Simulation summary

DFT (LDA) predicts that AgNbNi4 in F-43m has a density of states within about 0.4 eV of the Fermi level of 0.714 states/eV per atom.
DFT-PBEsol gives Ag3AuSeTe in R3 (-1.6% biaxial strain in the (0001) plane) a lowest optical phonon at the zone centre (negative if imaginary) of 54.13 cm⁻¹.
DD-RSH-CAM+SOC predicts that CaO5PbZr in P-1 (-1.2% uniaxial strain along [100]) has a calculated band gap of 4.12 eV.
DFT (r2SCAN) predicts that AgAlAsAuS4 in P1 has a shear modulus (Hill average) of 15.62 GPa, a Young's modulus (Hill average) of 40.96 GPa, a highest zone-centre vibration of the computed cell of 502.0 cm⁻¹, a Poisson's ratio (Hill average) of 0.311, a longitudinal speed of sound in a polycrystal of 3.384 km/s and a transverse speed of sound in a polycrystal of 1.773 km/s.